an isolated pair of neutral Tc and Sb atoms, lowest electronic state found
functional: scalar-relativistic r2SCAN
ΔE from the lowest to the next-lowest electronic configuration found at R = 2.4 Å: 0.29 eV

Si(100)-(2×1), with one H on each dimer atom, etch step (*Ge)2(*SiH)SiH + F2(g) → (*Ge)2SiHF + *SiHF (F2 breaking the Si-Si dimer bond; Ge in place of two of the site's Si neighbours), 1.18 nm² cell
functional: r2SCAN+rVV10
length of the new Si-F bond in the product (shorter of two): 1.60 Å
length of the new Si-F bond in the product (longer of two): 1.60 Å

HgK (P-1), r2SCAN structure, axes a < b < c
functional: r2SCAN + Boltzmann transport with a constant relaxation time
remark: this method missed its lab check on Hall coefficients for a constant mean free path; a component's sign depends on the scattering that is assumed; so anisotropic that a polycrystal's value can lie far from the mean
orientationally averaged weak-field ordinary Hall coefficient at 295 K: -9.63 ×10⁻¹⁰ m³/C

Ru(acac)2 → Ru(acac) + acac (all species adsorbed on Ru(10-11)), acac: acetylacetonate
functional: harmonic transition-state theory on r2SCAN+rVV10//rev-vdW-DF2
remark: the same calculation in rev-vdW-DF2 missed its lab check on barriers; no saddle, and the path may rise further
lg(k_fwd/s⁻¹) at 200 °C: 0.7
lg(k_fwd/s⁻¹) at 300 °C: 3.1
lg(k_fwd/s⁻¹) at 400 °C: 4.7

an interstitial N2 molecule in amorphous Ga-Zn oxide (Ga:Zn = 2:1), at a site beside a void where it rests at charge 0 as an N2 molecule, with N bonded to no metal, and N bonded to no metal, Fermi level at the conduction band minimum, against N2 gas
functional: HISS
remark: a learned potential made the glass; not checked against measurements; without dispersion; one site in one model
E^f (q = 0): 0.27 eV

low-density a-InGaZnO4 (ρ = 5.24 g/cm³), O atom (bonded to 2 In and 1 Ga; 3.91 Å from the defect) at interstitial H (charge -1; as H on metal; nearest metals In at 1.9 Å, In at 2.1 Å, Ga at 3.1 Å, Ga at 3.1 Å and Zn at 3.4 Å)
functional: r2SCAN
remark: such values missed their lab check; a learned potential made the glass; usually not the lowest form at this charge
¹⁷O C_Q: 5.83 MHz
quadrupolar asymmetry parameter η_Q: 0.36

alpha-quartz silica (P3221), complex formed by a Ge substitutional on Si and a Ge substitutional on Si, charge -1, spin 1/2, about C1 symmetry, nucleus: O with 2 Ge at 1.72 to 1.92 Å, 1.92 Å from the atom with the most spin
functional: HSE06
remark: this charge is never the stable one
¹⁷O A-tensor eigenvalue of smallest magnitude: -90.0 MHz
¹⁷O HFC principal value A_ii (second largest in magnitude): -90.9 MHz
largest-magnitude principal value of the ¹⁷O hyperfine tensor: -219 MHz
core spin-polarisation contribution to A_iso(¹⁷O): 34.9 MHz

amorphous Al2O3 with 7.2 OH per nm², reaction O-H* + MoO2Br2 → O-MoO2Br* + HBr, 1.11 nm² cell, gas at 10 Pa
functional: transition-state theory on optB88-vdW//r2SCAN+rVV10
remark: r2SCAN+rVV10 missed its lab check on sticking probabilities; includes a surface proton's move; one patch of a glass that a learned potential made; other bonds change too; the slab has a lower form
log₁₀ of the net reaction rate per surface site (s⁻¹) at 150 °C, side reactions ignored: 4.2
log₁₀ of the net reaction rate per surface site (s⁻¹) at 250 °C, side reactions ignored: 4.1
log₁₀ of the net reaction rate per surface site (s⁻¹) at 350 °C, side reactions ignored: 4.1
log₁₀ of the net reaction rate per surface site (s⁻¹) at 450 °C, side reactions ignored: 4.1

gas-phase reaction SiCp(NMe2)3 → Si(NMe2)3 + Cp
functional: r2SCAN-D4//PBE0-D3(BJ)
remark: not checked against measurements
BDE_298: 287.5 kJ mol⁻¹

amorphous indium zinc oxide with an atomic In:Zn ratio of 1:2, In atom (bonded to 4 O and 1 H; to 5 O without the defect; 1.87 Å from the defect) at an O vacancy holding two H (charge +2; as one H on metal and a hydroxyl; the missing O was bonded to 2 In and 2 Zn; nearest metals Zn at 2.0 Å, In at 2.1 Å, In at 2.6 Å, Zn at 3.0 Å and Zn at 3.0 Å)
functional: LAK on r2SCAN geometries
remark: such values missed their lab check, which had only other elements; a learned potential made the glass
C_Q (e²qQ/h) of ¹¹⁵In: -176 MHz

HF-adsorbed a-HfO2 (7.5 HF/nm², initially bare surface), 1.20 nm² cell
functional: r2SCAN+rVV10
remark: a rebuilt layer, which a real surface needn't reach; one patch of a glass that a learned potential made
mean Bader charge before the modification, lifted surface O bonded to 2 H of the added atoms: -1.31 e
mean q_Bader(O) after modification, lifted surface O bonded to 2 added H atoms: -1.24 e
mean intact O–Hf back-bond length prior to modification for a raised surface O atom that binds 2 added H: 2.027 Å
average length of the intact O–Hf back bonds after surface modification (lifted surface O bonded to 2 added H): 2.275 Å

Rh (Fm-3m), under a constant hydrostatic pressure of 4 GPa, in shear on (111) along [11-2], other stresses relaxed, stress and strain counted from the hydrostatic state
functional: r2SCAN
remark: not checked against measurements
ideal shear strength (first maximum of the true stress): 13.0 GPa
engineering shear strain γ_m corresponding to the stress maximum: 14 %

Al(CH3CH(CH2)CH3)_ads + H_ads → Al_ads + CH3CH(CH3)CH3_ads on a NiAl(110) slab with a mixed Al/Ni top layer
functional: optB88-vdW//rev-vdW-DF2
remark: this method puts whole depositions too far uphill
energy of reaction with all species adsorbed separately: 0.45 eV

CaCu4In (F-43m)
functional: r2SCAN
remark: not checked against measurements
fraction of the Fermi surface area on open sheets: 100 %

amorphous oxide with a metal composition of In:Ga:Zn = 4:1:1, O atom (bonded to 2 In and 1 Ga; to 2 In and 2 Ga without the defect; 3.24 Å from the defect) at an O vacancy (charge 0; the missing O was bonded to 2 In and 1 Ga; nearest metals In at 1.6 Å, In at 1.8 Å, Ga at 2.8 Å, In at 3.2 Å and In at 3.9 Å)
functional: r2SCAN
remark: not checked against measurements; a learned potential made the glass; includes a lasting rearrangement of the glass; with the core hole its sign may differ
ΔE_B(O 1s, initial state) with respect to the pristine-film O average: -0.58 eV
initial-state contribution to the O 1s binding energy shift, referenced to the same atom with no defect present: -0.51 eV

gas-phase silylation Ru(C2H5)Cp(CO)2 + Si2H6 → Ru(SiH3)Cp(CO)2 + SiH3CH2CH3
functional: ωB97M-V//ωB97X-D3(BJ)
remark: not checked against measurements; part of the path wasn't followed, so the barrier may be higher
activation enthalpy at 298 K relative to the separated reactants on the singlet surface: 166.7 kJ mol⁻¹